BeNi in Pm-3m, +1.6% biaxial strain in the (001) plane, other dimensions held | DFT-PBEsol | wavenumber of the lowest-lying optical phonon at the Brillouin zone centre (negative if imaginary): 474.0 cm^-1
CaHfV2O8 in I-4m2 | PBE+U | a: 7.064 Å | c: 6.201 Å
Al3 As8 B5 in Cm, monoclinic | vdW-DF | density of states N(E) averaged over approximately EF ± 0.4 eV: 0.070 states/eV per atom
Br1 Ni1 S1, two-dimensional (2D) nanosheet | DFT-PBE | work function: 5.4 eV
As2 B4 Ga1 N3 in Cm, monoclinic | r2SCAN+D3(BJ) | density: 3.745 g/cc | mean nearest-neighbor separation: 1.594 Å | a: 7.962 Å | unit cell dimension b: 7.026 Å | c: 5.081 Å | β angle of the conventional unit cell: 108.0 °
Se2 Te6 V3 W1 in P3m1, trigonal | rev-vdW-DF2 | enthalpy of formation: -0.3 eV atom⁻¹
Al1 N6 Sc5 in C2/m, monoclinic, -2% biaxial strain in the (001) plane | DFT-PBE | V/N: 11 Å^3/atom
Hg1 Mg1 S2 in P4/mmm, tetragonal | DFT-PBE | density of states N(E) averaged over approximately EF ± 0.2 eV: 0.220 states/eV per atom | mean Fermi speed: 5.277 10⁵ m/s | Voigt–Reuss–Hill shear modulus: 27.37 GPa | VRH Young's modulus: 72.81 GPa | stiffness matrix element C11: 115.9 GPa | stiffness matrix element C12: 42.46 GPa